Computed values

compound & case & method & remark & ¹⁷O NMR quadrupolar coupling parameter C_Q [MHz] \\
\hline
amorphous InGaZnO4 with a low mass density of 5.24 g cm⁻³ & O atom (bonded to 2 In and 2 Zn at 1.92 to 2.21 Å), pristine structure from quench run 2 & LAK on r2SCAN geometries & such values missed their lab check; a learned potential made the glass & -1.80 \\